Computed values

PBE0 run on GeSi3 [R3m], +1.6% biaxial strain in the (0001) plane, other dimensions held finished: calculated electronic band gap = 1.69 eV
PBEsol+DMFT run on MnFe₂Co₃Si₆ [#12] finished: calculated electronic band gap = 0.00 eV